Relaxed structures from a DFT study of interstitial H in amorphous Sn-Zn oxide (Sn:Zn = 1:1)

They can include metastable forms and reference structures, such as a clean host or a free molecule. Learned potentials proposed many of the starting structures, and made any amorphous part.

A periodic cell (HO93Sn31Zn31, charge +1), relaxed in r2SCAN:
156
Lattice="12.4516 0 0 0 12.4516 0 0 0 12.4516" pbc="T T T"
Sn 3.915 3.119 0.009
Zn 11.725 7.925 0.043
O 7.087 4.842 0.053
O 4.557 7.037 0.104
Zn 8.855 7.752 0.333
O 2.078 3.805 0.415
Zn 5.472 8.884 0.395
O 10.229 9.106 0.501
Sn 4.071 11.886 0.454
O 10.408 6.353 0.589
Zn 2.008 9.777 0.647
O 9.344 3.374 0.704
O 6.08 11.313 0.68
O 3.728 1.367 0.958
O 7.056 7.679 1.085
O 0.72 6.681 1.243
O 11.944 4.35 1.296
Sn 5.863 5.877 1.258
O 7.215 1.632 1.432
O 0.83 0.713 1.518
Sn 0.676 2.732 1.503
O 4.575 4.292 1.61
Sn 7.715 11.971 1.658
O 9.694 12.167 2.032
O 8.166 9.995 2.163
Sn 10.292 10.164 2.22
Zn 2.251 7.109 2.267
O 5.27 9.389 2.336
O 12.281 10.409 2.293
Sn 11.603 6.079 2.447
O 3.54 11.591 2.399
Zn 8.851 4.077 2.461
O 2.273 9.014 2.536
Zn 3.09 0.977 2.917
O 2.132 2.857 3.049
O 6.955 4.264 2.986
Sn 6.944 8.614 3.032
Zn 0.181 12.136 3.012
O 11.864 2.46 3.15
O 5.754 6.736 3.061
O 11.33 7.956 3.077
Zn 10.219 1.233 3.219
O 10.01 5.24 3.299
Sn 6.791 2.131 3.406
O 2.877 5.778 3.427
O 7.033 0.082 3.519
Sn 3.798 9.936 3.54
O 4.769 2.111 3.563
Sn 3.785 3.936 3.612
Zn 0.464 9.052 3.72
O 8.811 2.443 3.807
O 8.1 7.333 4.033
O 1.544 0.425 4.235
O 9.903 9.888 4.236
O 11.216 0.082 4.339
Zn 11.123 3.938 4.256
O 12.402 5.433 4.32
Zn 0.854 2.227 4.545
Sn 6.78 5.737 4.525
Zn 9.913 7.882 4.462
O 4.34 8.36 4.745
O 6.614 9.73 4.836
O 4.851 5.11 4.978
O 1.472 7.755 5.071
Sn 3.293 6.675 5.208
O 3.286 10.952 5.186
Zn 7.15 11.582 5.21
O 0.124 10.217 5.327
O 6.706 2.426 5.432
O 3.398 2.969 5.564
O 8.248 4.912 5.577
Sn 10.687 11.154 5.607
O 10.582 2.821 5.746
Zn 4.854 1.759 5.825
Sn 1.368 11.788 5.905
Sn 8.582 2.987 5.968
Sn 0.206 6.518 6.064
O 10.71 7.242 6.113
O 0.742 2.884 6.32
O 2.035 5.478 6.313
O 6.545 6.783 6.344
Sn 5.807 8.64 6.322
O 8.794 11.664 6.378
O 5.653 12.444 6.426
O 2.695 0.53 6.924
Zn 9.206 6.101 6.888
H 10.314 8.786 6.91
O 4.036 7.234 7.017
O 12.05 12.137 6.967
Sn 2.468 3.712 7.142
Sn 3.986 11.477 7.12
O 10.482 9.715 7.231
Sn 11.589 3.446 7.4
O 1.898 10.409 7.42
Zn 0.055 9.541 7.471
O 4.655 9.686 7.538
O 9.591 4.26 7.639
O 12.029 5.386 7.646
O 8.231 1.98 7.706
Zn 5.338 5.93 7.693
Zn 2.852 8.596 7.707
O 7.309 9.294 7.721
Zn 6.679 0.874 7.962
O 0.946 7.804 7.968
O 4.172 4.426 8.157
Sn 8.73 10.811 8.226
O 8.648 6.937 8.497
O 5.066 1.737 8.567
Zn 11.626 0.518 8.673
O 1.273 3.615 8.758
O 10.939 2.366 8.936
O 7.215 11.862 9.145
Sn 8.945 3.182 9.203
Zn 1.526 11.387 9.184
O 3.505 11.467 9.158
O 10.1 11.932 9.253
O 7.008 4.065 9.432
Zn 0.503 5.386 9.375
O 5.744 6.837 9.533
Sn 7.437 8.265 9.495
O 0.116 9.989 9.516
Sn 5.082 3.394 9.662
Zn 3.838 0.773 9.821
Zn 9.967 6.714 9.843
O 3.135 8.432 9.797
O 0.754 0.546 9.931
O 8.987 9.626 9.854
Sn 0.976 8.195 10.057
Zn 4.136 10.045 10.342
Zn 1.152 2.634 10.427
O 11.63 7.322 10.449
O 9.481 4.73 10.507
Zn 10.813 10.307 10.456
O 3.226 2.429 10.592
Zn 7.391 5.535 10.648
O 1.941 6.3 10.563
Sn 3.982 6.698 10.638
O 6.162 9.487 10.702
O 8.616 1.994 10.807
Zn 9.709 0.352 11.037
O 12.31 4.61 11.02
O 4.404 4.765 11.039
O 8.247 7.213 11.026
Sn 6.737 11.402 11.057
O 4.963 12.292 11.103
O 5.725 2.57 11.539
O 11.175 11.738 11.782
Sn 0.444 0.183 12.007
O 0.034 2.157 12.002
O 0.922 8.769 11.952
Sn 10.673 4.532 12.14
O 2.113 11.579 12.108
O 8.297 11.991 12.077
Sn 7.556 2.837 12.322
Zn 1.194 5.421 12.25
O 3.901 9.891 12.314

A periodic cell (HO93Sn31Zn31, charge +1), relaxed in HSE06:
156
Lattice="12.4516 0 0 0 12.4516 0 0 0 12.4516" pbc="T T T"
Sn 3.922 3.125 0.011
O 7.073 4.848 0.071
O 4.575 7.04 0.09
Zn 11.716 7.975 0.083
Zn 8.848 7.748 0.35
O 2.094 3.81 0.43
Zn 5.465 8.896 0.411
Sn 4.073 11.899 0.454
O 10.401 6.348 0.609
O 10.204 9.099 0.594
Zn 2.028 9.794 0.644
O 9.331 3.401 0.681
O 6.075 11.328 0.687
O 3.739 1.373 0.952
O 7.047 7.691 1.104
O 11.93 4.32 1.279
Sn 5.852 5.893 1.253
O 0.71 6.65 1.254
O 7.223 1.653 1.433
O 0.777 0.718 1.498
Sn 0.688 2.728 1.488
O 4.576 4.307 1.605
Sn 7.694 11.987 1.661
O 9.664 12.178 2.027
O 8.138 10.028 2.211
Zn 2.213 7.109 2.293
Sn 10.258 10.204 2.254
O 12.237 10.414 2.318
Zn 8.83 4.086 2.446
Sn 11.6 6.049 2.436
O 5.263 9.383 2.356
O 3.547 11.587 2.392
O 2.264 9.018 2.55
Zn 3.11 0.976 2.924
O 2.146 2.853 3.038
O 6.949 4.258 3.01
Sn 6.938 8.616 3.038
Zn 0.17 12.145 3.015
O 11.883 2.442 3.143
O 5.759 6.727 3.055
O 11.364 7.896 3.111
Zn 10.209 1.233 3.231
O 10.011 5.226 3.287
Sn 6.792 2.142 3.406
O 2.882 5.779 3.437
O 7.03 0.102 3.515
Sn 3.787 9.931 3.536
O 4.777 2.135 3.556
Sn 3.787 3.943 3.601
Zn 0.437 9.053 3.722
O 8.804 2.452 3.811
O 8.083 7.331 4.032
O 1.536 0.415 4.241
Zn 11.104 3.903 4.221
O 9.922 9.863 4.248
O 11.18 0.051 4.335
O 12.404 5.379 4.295
Zn 9.915 7.849 4.447
Zn 0.877 2.229 4.545
Sn 6.767 5.738 4.523
O 4.321 8.357 4.744
O 6.605 9.718 4.84
O 4.843 5.108 4.96
O 1.456 7.721 5.087
Sn 3.289 6.672 5.21
O 3.29 10.95 5.169
Zn 7.142 11.576 5.202
O 0.134 10.218 5.327
O 6.713 2.41 5.427
O 3.394 2.965 5.564
O 8.212 4.914 5.599
Sn 10.7 11.131 5.617
O 10.552 2.833 5.744
Zn 4.863 1.768 5.838
Sn 1.369 11.773 5.901
Sn 8.565 3 5.963
Sn 0.193 6.458 6.009
O 10.722 7.203 6.103
O 0.729 2.895 6.327
O 2.037 5.468 6.298
O 6.52 6.79 6.325
Sn 5.795 8.636 6.312
O 8.801 11.623 6.38
O 5.644 12.437 6.438
O 2.691 0.5 6.915
Zn 9.196 6.107 6.905
H 10.344 8.776 6.901
O 12.056 12.131 6.949
O 4.024 7.225 7.008
Sn 2.47 3.716 7.125
Sn 3.981 11.458 7.1
O 10.509 9.697 7.226
Sn 11.562 3.448 7.376
O 1.912 10.4 7.402
Zn 0.081 9.512 7.489
O 4.649 9.676 7.513
O 9.598 4.272 7.647
O 12.07 5.358 7.625
O 8.225 2.015 7.701
Zn 5.326 5.938 7.7
Zn 2.852 8.572 7.742
O 7.29 9.288 7.732
Zn 6.694 0.87 7.968
O 0.963 7.792 8.043
O 4.181 4.409 8.142
Sn 8.717 10.797 8.223
O 8.639 6.942 8.516
O 5.097 1.761 8.572
Zn 11.618 0.514 8.653
O 1.338 3.602 8.76
O 10.934 2.37 8.904
O 3.534 11.465 9.139
Sn 8.941 3.201 9.202
Zn 1.557 11.391 9.161
O 7.23 11.862 9.156
O 10.092 11.92 9.229
Zn 0.587 5.345 9.349
O 7.006 4.069 9.447
O 5.731 6.853 9.535
Sn 7.432 8.268 9.497
O 0.166 10.002 9.525
Sn 5.084 3.409 9.664
Zn 3.904 0.768 9.802
O 3.147 8.427 9.829
O 8.985 9.622 9.833
O 0.758 0.533 9.912
Zn 9.96 6.747 9.873
Sn 0.965 8.194 10.091
Zn 4.147 10.044 10.341
Zn 1.23 2.546 10.369
Zn 10.842 10.305 10.399
O 9.467 4.739 10.511
O 11.559 7.489 10.501
O 3.272 2.418 10.598
O 1.946 6.308 10.564
Sn 3.983 6.705 10.642
Zn 7.397 5.54 10.662
O 6.175 9.501 10.701
O 8.617 2.016 10.802
Zn 9.687 0.336 11.015
O 12.263 4.709 11.008
O 4.388 4.773 11.024
O 8.224 7.233 11.037
Sn 6.737 11.4 11.06
O 4.976 12.287 11.113
O 5.729 2.6 11.546
O 11.186 11.747 11.743
Sn 0.442 0.188 11.991
O 0.117 2.168 11.963
O 0.952 8.747 11.982
Sn 10.659 4.56 12.136
O 2.112 11.606 12.124
O 8.276 12.005 12.078
Zn 1.184 5.408 12.243
Sn 7.555 2.847 12.316
O 3.91 9.918 12.317

A periodic cell (HO93Sn31Zn31, charge -1), relaxed in r2SCAN:
156
Lattice="12.4516 0 0 0 12.4516 0 0 0 12.4516" pbc="T T T"
O 2.063 3.672 0.195
O 7.242 4.805 0.167
Zn 8.91 7.797 0.238
Zn 5.63 8.948 0.35
Zn 2.151 9.55 0.448
Sn 4.057 11.865 0.412
H 2.408 6.291 0.499
Zn 11.833 8.195 0.485
O 10.228 9.208 0.508
O 10.347 6.404 0.697
O 6.092 11.315 0.665
O 9.458 3.256 0.817
O 3.673 1.351 0.867
Sn 5.904 5.93 1.139
O 7.165 7.678 1.169
O 12.146 4.628 1.374
O 0.756 0.768 1.542
O 7.25 1.59 1.476
Sn 0.658 2.829 1.487
O 4.601 4.335 1.545
Sn 7.731 11.909 1.703
Zn 2.15 6.889 1.966
O 0.295 7.414 2.084
O 9.696 12.077 2.142
O 5.352 9.358 2.301
O 8.13 9.954 2.268
O 2.413 8.941 2.394
Sn 10.192 10.001 2.439
O 3.617 11.601 2.374
Zn 8.792 3.867 2.534
O 12.195 10.279 2.461
Sn 11.248 6.253 2.672
Zn 3.106 0.987 2.86
O 2.113 2.889 2.985
O 5.839 6.6 3.02
Zn 0.181 12.049 2.995
O 11.797 2.549 3.114
O 10.429 8.029 3.145
Sn 6.948 8.501 3.089
Zn 10.281 1.186 3.186
O 6.955 4.078 3.184
O 4.694 2.13 3.427
O 9.876 5.052 3.415
O 2.822 5.749 3.374
Sn 6.683 1.999 3.463
Sn 3.845 9.901 3.454
O 6.941 12.425 3.53
Sn 3.783 3.95 3.602
Zn 0.642 8.915 3.583
O 8.767 2.22 3.897
O 1.598 0.398 4.162
O 8.003 7.301 4.308
O 11.33 0.176 4.405
Zn 11.187 3.956 4.417
Zn 0.82 2.152 4.454
O 12.165 5.641 4.464
O 9.755 10.087 4.493
Sn 6.779 5.64 4.596
O 4.431 8.328 4.65
O 6.643 9.698 4.87
O 4.82 5.135 4.967
O 1.45 7.8 5.026
Zn 9.723 8.137 4.958
Sn 3.259 6.728 5.087
O 3.321 10.861 5.152
Zn 7.237 11.521 5.256
O 0.154 10.281 5.381
O 6.607 2.235 5.495
O 3.417 3 5.567
Sn 10.759 11.289 5.734
O 8.129 4.721 5.81
Sn 8.524 2.77 5.891
O 10.514 2.934 5.933
Sn 1.464 11.813 5.873
O 0.693 3.077 6.08
Zn 4.744 1.741 6.197
O 2.058 5.537 6.238
Sn 0.229 6.59 6.204
Sn 5.852 8.586 6.335
O 6.535 6.707 6.427
O 10.658 7.24 6.42
O 8.816 11.873 6.471
O 5.744 12.322 6.513
O 2.92 0.556 6.784
O 4.004 7.265 6.901
Zn 9.032 5.92 7.028
O 12.208 12.307 6.997
Sn 2.403 3.78 7.092
Sn 4.049 11.387 7.093
Zn 0.094 9.678 7.444
O 10.528 9.932 7.352
O 1.993 10.499 7.431
Sn 11.753 3.404 7.516
Zn 5.211 5.928 7.65
O 4.709 9.617 7.585
O 8.261 2.067 7.748
O 12.278 5.328 7.721
Zn 2.872 8.6 7.685
O 7.368 9.331 7.722
O 0.956 7.909 7.785
Zn 6.777 0.825 7.951
O 9.933 4.498 8.119
O 4.129 4.416 8.159
Zn 10.297 8.108 8.323
Sn 8.838 10.854 8.255
O 5.167 1.811 8.463
O 8.692 6.988 8.545
O 1.205 3.168 8.582
Zn 11.744 0.481 8.779
O 10.957 2.276 8.979
O 3.61 11.503 9.14
O 7.335 11.906 9.205
Sn 9.036 3.13 9.289
O 5.638 6.979 9.347
Zn 1.64 11.303 9.311
Zn 11.171 5.596 9.442
O 10.184 11.939 9.367
O 7.106 4.098 9.472
Sn 7.423 8.252 9.491
Sn 5.165 3.453 9.645
O 0.24 9.939 9.573
Zn 3.924 0.826 9.733
O 3.085 8.499 9.748
O 11.44 7.474 9.802
O 9.15 9.508 9.764
Sn 0.94 7.985 9.929
O 0.883 0.511 10.014
Zn 4.246 10 10.23
O 2.064 6.247 10.32
Zn 1.235 2.705 10.442
O 3.342 2.484 10.502
Zn 10.917 10.285 10.523
Sn 4.015 6.737 10.559
O 9.489 4.572 10.737
Zn 7.703 5.509 10.684
O 6.219 9.59 10.661
O 8.606 1.901 10.851
O 4.508 4.81 11.038
O 12.183 4.879 11.019
Zn 9.77 0.32 11.132
Sn 6.757 11.494 11.085
O 4.996 12.396 11.11
O 7.875 7.293 11.152
O 5.805 2.597 11.54
O 11.257 11.729 11.845
O 0.941 8.438 11.904
Sn 0.49 0.232 12.042
O 12.438 2.227 11.98
Zn 1.359 5.397 11.974
O 8.356 11.913 12.137
O 3.985 9.89 12.219
O 2.076 11.485 12.183
Sn 10.719 4.589 12.337
Sn 7.634 2.815 12.374
Sn 3.981 3.126 12.425
O 4.788 7.146 12.385

A periodic cell (HO93Sn31Zn31, charge -1), relaxed in HSE06:
156
Lattice="12.4516 0 0 0 12.4516 0 0 0 12.4516" pbc="T T T"
O 7.219 4.801 0.181
O 2.096 3.7 0.261
Zn 8.906 7.783 0.253
Zn 5.618 8.94 0.361
Zn 2.174 9.571 0.443
Sn 4.079 11.872 0.418
H 2.392 6.339 0.469
Zn 11.871 8.315 0.548
O 10.206 9.196 0.578
O 6.103 11.315 0.672
O 9.441 3.257 0.82
O 10.283 6.366 0.756
O 3.704 1.352 0.869
Sn 5.897 5.932 1.145
O 7.145 7.682 1.172
O 12.121 4.591 1.372
O 0.717 0.767 1.534
O 7.255 1.602 1.477
Sn 0.671 2.823 1.482
O 4.613 4.338 1.548
Sn 7.728 11.911 1.71
Zn 2.143 6.874 1.968
O 0.285 7.391 2.073
O 9.679 12.065 2.157
O 5.339 9.348 2.313
O 8.113 9.96 2.303
O 2.401 8.951 2.395
O 3.635 11.594 2.369
Zn 8.792 3.877 2.542
Sn 10.167 9.998 2.479
O 12.167 10.266 2.464
Sn 11.232 6.255 2.674
Zn 3.129 0.981 2.866
O 2.129 2.876 2.983
O 5.847 6.594 3.017
Zn 0.168 12.042 2.993
O 11.82 2.537 3.118
Sn 6.934 8.498 3.089
Zn 10.277 1.185 3.204
O 6.961 4.08 3.21
O 10.466 8.032 3.185
O 4.71 2.145 3.433
O 9.889 5.045 3.426
O 2.828 5.741 3.376
Sn 3.831 9.893 3.449
Sn 6.693 2.007 3.463
O 6.949 12.443 3.526
Sn 3.788 3.949 3.593
Zn 0.621 8.897 3.582
O 8.767 2.227 3.912
O 1.592 0.377 4.16
O 7.988 7.302 4.297
O 11.312 0.151 4.41
Zn 0.847 2.144 4.448
Zn 11.213 3.952 4.406
O 12.162 5.656 4.46
O 9.754 10.079 4.514
Sn 6.769 5.645 4.599
O 4.412 8.322 4.644
O 4.814 5.134 4.944
O 6.629 9.687 4.872
O 1.447 7.785 5.027
Zn 9.713 8.123 4.971
Sn 3.253 6.722 5.082
O 3.324 10.858 5.135
Zn 7.223 11.518 5.253
O 0.154 10.278 5.381
O 6.62 2.227 5.491
O 3.417 3.005 5.571
Sn 10.761 11.277 5.745
O 8.105 4.733 5.825
Sn 8.515 2.796 5.888
O 10.494 2.979 5.944
Sn 1.464 11.8 5.863
O 0.682 3.082 6.07
Zn 4.754 1.751 6.197
O 2.057 5.535 6.229
Sn 0.232 6.585 6.197
Sn 5.835 8.582 6.322
O 6.504 6.716 6.407
O 10.671 7.232 6.427
O 8.814 11.851 6.477
O 5.736 12.328 6.525
O 2.912 0.535 6.765
O 3.992 7.261 6.885
Zn 9.056 5.906 7.042
O 12.215 12.291 6.984
Sn 2.397 3.786 7.074
Sn 4.046 11.385 7.073
Zn 0.107 9.661 7.421
O 10.528 9.935 7.354
O 2.007 10.499 7.41
Sn 11.751 3.409 7.505
O 4.698 9.617 7.548
O 8.265 2.099 7.743
O 12.285 5.317 7.698
Zn 5.193 5.94 7.661
Zn 2.871 8.592 7.686
O 7.345 9.331 7.733
O 0.961 7.898 7.786
Zn 6.793 0.831 7.959
O 4.124 4.401 8.153
O 9.951 4.514 8.165
Sn 8.823 10.841 8.246
Zn 10.287 8.106 8.327
O 5.189 1.826 8.478
O 8.671 7.005 8.528
O 1.209 3.173 8.552
Zn 11.728 0.484 8.754
O 10.951 2.279 8.949
O 3.633 11.503 9.121
O 7.346 11.903 9.215
Sn 9.034 3.14 9.296
Zn 1.66 11.314 9.27
O 10.17 11.939 9.346
Zn 11.224 5.601 9.44
O 5.619 6.983 9.362
O 7.093 4.099 9.476
Sn 7.422 8.253 9.488
O 0.266 9.941 9.54
Sn 5.162 3.465 9.648
Zn 3.99 0.817 9.735
O 9.149 9.51 9.746
O 11.462 7.485 9.782
O 3.09 8.495 9.754
Sn 0.946 8.001 9.932
O 0.876 0.489 9.998
Zn 4.256 10 10.222
O 2.056 6.274 10.338
Zn 1.292 2.589 10.37
Zn 10.951 10.323 10.438
O 3.357 2.465 10.519
Sn 4.005 6.736 10.569
Zn 7.694 5.509 10.7
O 6.23 9.594 10.652
O 8.597 1.907 10.849
O 9.446 4.534 10.778
O 4.477 4.807 11.024
Zn 9.755 0.307 11.12
O 12.133 4.911 11.053
O 7.881 7.302 11.142
Sn 6.77 11.478 11.089
O 5.021 12.381 11.121
O 5.803 2.622 11.546
O 11.275 11.734 11.807
O 0.931 8.502 11.89
Sn 0.5 0.226 12.038
O 0.084 2.215 11.954
Zn 1.345 5.365 11.964
O 8.346 11.917 12.144
O 3.999 9.909 12.215
O 2.099 11.518 12.197
Sn 7.633 2.82 12.371
Sn 3.985 3.128 12.433
Sn 10.684 4.603 12.359
O 4.788 7.129 12.383

A periodic cell (HO93Sn31Zn31, charge -1), relaxed in r2SCAN:
156
Lattice="12.4516 0 0 0 12.4516 0 0 0 12.4516" pbc="T T T"
O 2.055 3.661 0.17
O 7.203 4.788 0.217
Zn 8.927 7.749 0.278
Zn 5.649 8.943 0.366
Sn 4.077 11.877 0.408
H 2.322 6.275 0.511
O 10.207 9.196 0.545
Zn 2.218 9.553 0.453
Zn 11.944 8.492 0.625
O 6.091 11.318 0.669
O 10.197 6.284 0.778
O 3.682 1.359 0.865
O 9.472 3.166 0.89
Sn 5.883 5.927 1.173
O 7.152 7.673 1.187
O 12.154 4.627 1.33
O 0.731 0.754 1.534
O 7.229 1.577 1.463
Sn 0.652 2.82 1.472
O 4.581 4.329 1.56
Sn 7.721 11.904 1.71
Zn 2.107 6.871 1.981
O 0.26 7.438 2.118
O 9.687 12.067 2.149
O 5.359 9.352 2.316
O 8.101 9.955 2.3
O 2.415 8.939 2.4
O 12.176 10.235 2.429
O 3.615 11.593 2.366
Sn 10.148 9.995 2.471
Zn 8.798 3.856 2.567
Sn 11.2 6.253 2.65
Zn 3.1 0.976 2.854
O 2.102 2.878 2.973
Zn 0.172 12.018 2.978
O 11.792 2.561 3.111
O 5.84 6.588 3.052
O 10.322 8.004 3.105
Sn 6.945 8.484 3.12
Zn 10.293 1.191 3.159
O 6.953 4.058 3.204
O 4.683 2.117 3.431
O 2.835 5.745 3.373
Sn 6.671 1.978 3.451
O 9.863 5.044 3.471
Sn 3.852 9.894 3.459
O 6.92 12.407 3.53
Sn 3.77 3.935 3.599
Zn 0.667 8.931 3.62
O 8.761 2.182 3.903
O 1.587 0.387 4.147
O 11.325 0.156 4.381
Zn 0.808 2.143 4.444
Zn 11.201 3.972 4.443
O 12.189 5.65 4.421
O 7.978 7.279 4.371
O 9.762 10.071 4.512
Sn 6.778 5.604 4.612
O 4.472 8.325 4.662
O 6.672 9.673 4.905
O 4.821 5.116 4.977
O 1.524 7.813 5.022
Zn 9.736 8.092 4.955
Sn 3.304 6.719 5.081
O 3.323 10.858 5.144
Zn 7.228 11.512 5.259
O 0.164 10.277 5.363
O 6.595 2.169 5.49
O 3.399 2.987 5.554
Sn 10.759 11.29 5.738
Sn 8.514 2.684 5.89
O 8.052 4.625 5.862
Sn 1.466 11.818 5.866
O 10.49 2.955 5.958
O 0.672 3.071 6.077
Zn 4.723 1.712 6.181
O 2.083 5.533 6.231
Sn 0.282 6.599 6.158
O 10.913 7.489 6.345
Sn 5.886 8.558 6.372
O 6.564 6.649 6.506
O 8.81 11.883 6.468
O 5.738 12.286 6.516
O 2.933 0.549 6.776
O 4.047 7.251 6.899
O 12.211 12.333 6.968
Sn 2.389 3.767 7.08
Sn 4.042 11.36 7.09
Zn 8.506 5.713 7.329
Zn 0.114 9.61 7.388
O 10.537 9.984 7.382
O 1.996 10.501 7.413
Sn 11.734 3.41 7.525
O 4.71 9.595 7.595
O 12.227 5.336 7.656
Zn 5.181 5.916 7.716
Zn 2.902 8.573 7.702
O 7.37 9.312 7.748
O 8.251 2.034 7.762
O 1.026 7.886 7.804
Zn 6.753 0.801 7.95
O 4.093 4.397 8.165
O 9.883 4.519 8.247
Zn 10.358 8.067 8.169
Sn 8.836 10.86 8.26
O 5.156 1.802 8.447
O 1.183 3.197 8.583
O 8.743 7.051 8.552
Zn 11.746 0.465 8.762
O 10.95 2.258 8.97
O 3.615 11.483 9.141
O 7.318 11.887 9.198
Sn 9.025 3.056 9.327
Zn 1.645 11.297 9.287
O 7.07 4.137 9.379
Zn 11.194 5.652 9.377
O 5.644 6.963 9.399
O 10.186 11.949 9.367
Sn 7.458 8.272 9.546
O 0.254 9.941 9.543
Sn 5.154 3.439 9.634
Zn 3.945 0.804 9.726
O 11.437 7.523 9.749
O 3.101 8.482 9.772
O 9.113 9.558 9.81
Sn 0.941 8.002 9.94
O 0.89 0.506 9.996
Zn 4.266 9.989 10.23
Zn 1.268 2.637 10.417
O 2.027 6.254 10.367
O 3.351 2.461 10.496
Zn 10.927 10.258 10.461
Sn 3.993 6.731 10.597
Zn 7.589 5.472 10.734
O 6.23 9.579 10.689
O 8.542 1.777 10.841
O 9.256 4.351 10.918
O 4.492 4.801 11.036
O 12.052 4.912 10.996
Sn 6.779 11.488 11.09
O 5.021 12.4 11.105
Zn 9.779 0.255 11.16
O 7.908 7.249 11.166
O 5.826 2.623 11.524
O 11.289 11.671 11.832
O 0.963 8.498 11.913
Sn 0.499 0.215 12.029
O 12.444 2.211 11.957
Zn 1.265 5.365 11.976
O 4.018 9.896 12.22
O 2.104 11.497 12.175
O 8.379 11.834 12.162
Sn 7.675 2.815 12.364
Sn 3.986 3.132 12.419
Sn 10.655 4.547 12.358
O 4.764 7.138 12.421

A periodic cell (HO93Sn31Zn31, charge -1), relaxed in HSE06:
156
Lattice="12.4516 0 0 0 12.4516 0 0 0 12.4516" pbc="T T T"
O 2.084 3.691 0.25
O 7.195 4.779 0.206
Zn 8.919 7.757 0.281
Zn 5.629 8.934 0.381
Zn 2.206 9.561 0.447
Sn 4.085 11.872 0.422
H 2.333 6.325 0.485
Zn 11.927 8.469 0.629
O 10.196 9.195 0.585
O 6.099 11.309 0.677
O 10.212 6.298 0.788
O 3.707 1.351 0.871
O 9.441 3.206 0.851
Sn 5.886 5.921 1.166
O 7.143 7.665 1.193
O 12.122 4.586 1.346
O 0.701 0.754 1.53
O 7.236 1.582 1.479
Sn 0.662 2.812 1.476
O 4.599 4.325 1.558
Sn 7.718 11.896 1.721
Zn 2.104 6.854 1.987
O 0.256 7.412 2.111
O 9.671 12.05 2.163
O 5.353 9.34 2.331
O 8.094 9.95 2.323
O 2.407 8.945 2.403
O 3.635 11.584 2.371
Sn 10.141 9.986 2.492
O 12.156 10.229 2.451
Zn 8.797 3.853 2.561
Sn 11.197 6.25 2.66
Zn 3.119 0.968 2.865
O 2.116 2.863 2.978
O 5.845 6.575 3.037
Zn 0.161 12.015 2.982
O 11.808 2.538 3.116
O 10.347 7.999 3.127
Sn 6.939 8.476 3.118
Zn 10.283 1.175 3.19
O 6.957 4.052 3.217
O 4.697 2.129 3.442
O 2.833 5.73 3.381
Sn 6.679 1.981 3.463
O 9.875 5.032 3.456
Sn 3.842 9.881 3.458
O 6.93 12.418 3.531
Sn 3.773 3.932 3.594
Zn 0.655 8.911 3.613
O 8.759 2.189 3.915
O 1.584 0.366 4.153
O 11.311 0.13 4.396
Zn 0.827 2.131 4.444
Zn 11.215 3.96 4.423
O 12.172 5.66 4.433
O 7.966 7.271 4.354
O 9.768 10.062 4.524
Sn 6.763 5.607 4.603
O 4.455 8.311 4.653
O 6.66 9.656 4.907
O 4.814 5.116 4.955
O 1.514 7.792 5.024
Zn 9.735 8.084 4.962
Sn 3.292 6.713 5.078
O 3.325 10.847 5.134
Zn 7.213 11.504 5.263
O 0.163 10.272 5.376
O 6.61 2.161 5.492
O 3.403 2.995 5.563
Sn 10.761 11.271 5.751
Sn 8.51 2.713 5.891
O 8.027 4.637 5.854
Sn 1.464 11.801 5.863
O 10.479 2.97 5.951
O 0.665 3.088 6.061
Zn 4.727 1.714 6.182
O 2.079 5.535 6.235
Sn 0.277 6.593 6.165
O 10.923 7.49 6.356
Sn 5.87 8.552 6.361
O 6.542 6.658 6.484
O 8.809 11.856 6.476
O 5.729 12.292 6.533
O 2.927 0.529 6.757
O 4.038 7.249 6.883
O 12.217 12.315 6.963
Sn 2.385 3.775 7.067
Sn 4.038 11.358 7.078
Zn 8.514 5.725 7.315
Zn 0.122 9.597 7.38
O 10.533 9.986 7.393
O 2.007 10.5 7.401
Sn 11.729 3.421 7.499
O 4.7 9.595 7.561
O 12.225 5.33 7.656
Zn 5.165 5.925 7.717
Zn 2.905 8.566 7.709
O 8.255 2.064 7.759
O 1.031 7.877 7.81
O 7.345 9.317 7.759
Zn 6.766 0.811 7.962
O 4.095 4.383 8.162
O 9.876 4.524 8.212
Zn 10.355 8.062 8.184
Sn 8.825 10.855 8.26
O 5.174 1.815 8.477
O 1.187 3.192 8.548
O 8.72 7.068 8.54
Zn 11.73 0.481 8.742
O 10.948 2.282 8.942
O 3.627 11.488 9.126
O 7.332 11.895 9.218
Sn 9.028 3.093 9.32
Zn 1.652 11.302 9.257
O 7.067 4.131 9.412
Zn 11.199 5.63 9.402
O 5.627 6.968 9.401
O 10.171 11.958 9.353
Sn 7.453 8.282 9.541
O 0.269 9.933 9.525
Sn 5.15 3.452 9.646
Zn 3.987 0.801 9.738
O 11.456 7.509 9.74
O 3.105 8.481 9.781
O 9.107 9.566 9.802
Sn 0.943 8.002 9.94
O 0.879 0.485 9.987
Zn 4.261 9.995 10.235
Zn 1.291 2.572 10.356
O 2.04 6.273 10.369
Zn 10.95 10.298 10.412
O 3.353 2.452 10.518
Sn 3.995 6.731 10.599
Zn 7.624 5.48 10.745
O 6.232 9.586 10.682
O 8.563 1.848 10.85
O 9.337 4.438 10.853
O 4.47 4.797 11.03
O 12.066 4.918 11.028
Zn 9.762 0.269 11.144
Sn 6.779 11.474 11.097
O 5.027 12.374 11.122
O 7.899 7.271 11.158
O 5.809 2.627 11.537
O 11.293 11.698 11.805
O 0.079 2.202 11.944
O 0.938 8.526 11.898
Sn 0.505 0.214 12.029
Zn 1.29 5.346 11.964
O 4.013 9.905 12.227
O 2.111 11.518 12.196
O 8.351 11.892 12.164
Sn 7.643 2.804 12.378
Sn 3.98 3.126 12.431
Sn 10.652 4.574 12.361
O 4.776 7.12 12.413
